Crystal, Case, Functional, Remark, Result
O vacancy in a-InGaZnO4 (quench rate 3 K/ps), "number of atoms: 168, sample index: 8", DD-PBE0 + transition-state theory with r2SCAN prefactors, a learned potential made the glass; not checked against measurements; corrected for the glass's own relaxation, "trap-limited defect diffusivity at 100 °C as log10(D in cm²/s), E_F at the CBM, trapping in charge state 0 -27.2; trap-limited defect diffusivity at 200 °C as log10(D in cm²/s), E_F at the CBM, trapping in charge state 0 -21.1; trap-limited defect diffusivity at 300 °C as log10(D in cm²/s), E_F at the CBM, trapping in charge state 0 -17.2; trap-limited defect diffusivity at 400 °C as log10(D in cm²/s), E_F at the CBM, trapping in charge state 0 -14.5"
"(Zn, Ta) co-doped layered hexagonal AlN with 4.17% Zn and 2.08% Ta on the cation sites, layers held flat", "zero external stress, random alloy modelled by one Al45Zn2TaN48 SQS", r2SCAN+rVV10, -, average Bader charge of Al 2.53 e; average Bader charge of Zn 1.16 e; average Bader charge of Ta 2.57 e; average Bader charge of N -2.47 e
α-cristobalite SiO2(101) with 4.9 single silanols per nm², "etch step (*O)3Si(CF3) + HCl(g) → (*O)3SiCl + CHF3(g) (HCl replacing CF3), 1.63 nm² cell", r2SCAN+rVV10, -, Si-Cl distance at the transition state (a bond that the reaction forms) 2.86 Å; C-H distance at the transition state (a bond that the reaction forms) 1.33 Å; scissile Cl–H bond length in the transition structure 1.75 Å; scissile Si–C bond length in the transition structure 2.46 Å; lower limit of the transition-state imaginary vibrational frequency 800 cm⁻¹
wurtzite GaN co-doped with Mg (6.25% of cation sites) and W (2.08% of cation sites), "zero external stress, random alloy modelled by one Ga44Mg3WN48 SQS", DFT (LDA), not checked against measurements, thickness coupling coefficient kt² 2.2 %